clean InP(110), reaction Zn(CH3)2(g) → ZnCH3* + CH3* (dissociative adsorption; ZnCH3 goes to the P atom and CH3 to the In atom) at two top atoms that surface each other across a trough (bare In and bare P), 1.47 nm² cell by r²SCAN+rVV10 -> d(Zn–P) at the TS (bond formed) 2.45 Å, d(C–In) at the TS (bond formed) 2.41 Å, d(Zn–C) at the TS (bond cleaved) 2.11 Å, lower bound on the imaginary frequency of the transition state 203 cm⁻¹